DFT (PBEsol) run on ordered Ba0.5Sr0.25Ca0.25TiO3 (space group I4/mmm, no. 139) finished: density ρ = 5.381 g cm⁻³, ⟨dNN⟩ = 2.111 angstrom, unit-cell edge length a = 5.559 angstrom, lattice parameter c = 15.70 angstrom, mean separation ⟨d⟩ between strontium and its 12 closest neighbors = 2.744 angstrom, mean separation ⟨d⟩ between calcium and its 12 closest neighbors = 2.734 angstrom